Calculated properties

bare Ru(0001), reaction Si(NCO)4 → Si(NCO)3* + NCO*, 1.01 nm² cell; r2SCAN+rVV10 (remark: not checked against measurements); energy change from isolated reactants to adsorbed products, surface annealed: -2.53 eV
bare Cu(111), bis(cyclopentadienyl)nickel adsorbed on a full inhibitor layer of aniline (bound by aniline → C6H6N* + ½ H2; 5.4 per nm²), 1.48 nm² cell; transition-state theory on optB88-vdW//r2SCAN+rVV10 (remark: not checked against measurements; with estimated vibrations); log10(k_des/s⁻¹) for molecular desorption at 150 °C: 11.6; log10(k_des/s⁻¹) for molecular desorption at 250 °C: 12.6
AlN(0001) surface (3/4 ML NH2 + 1/4 ML NH3 atop Al) bearing N-MoOF3* formed from N-H* and MoOF4 with release of HF, reaction MoOF3* + H2 → MoHOF2* + HF, 1.00 nm² supercell, gas pressure 10 Pa; transition-state theory on rev-vdW-DF2//r2SCAN+rVV10 (remark: not checked against measurements; the polar slab has an unscreened field; the precursor's own reaction is doubtful; the reference surface relaxed to a lower form); log10 of the net rate per site in s⁻¹ at 150 °C, for this reaction in the absence of competing ones: -13.9; log10 of the net rate per site in s⁻¹ at 250 °C, for this reaction in the absence of competing ones: -10.8; log10 of the net rate per site in s⁻¹ at 350 °C, for this reaction in the absence of competing ones: -8.7; log10 of the net rate per site in s⁻¹ at 450 °C, for this reaction in the absence of competing ones: -7.2
bare C54 TiSi2(001) surface, H2O adsorbed on a full inhibitor layer of ethanol (bound by EtOH → C2H5O* + H*; 5.1 per nm²), 1.57 nm² supercell, gas pressure 10 Pa; transition-state theory on r2SCAN+rVV10 (remark: this method missed its lab check on layers' densities and losses; the reference surface relaxed to a lower form; the slab has a lower form); log10 of the fractional coverage of physisorbed or chemisorbed intact molecules in equilibrium with the gas at 250 °C, not counting reactions: -7.4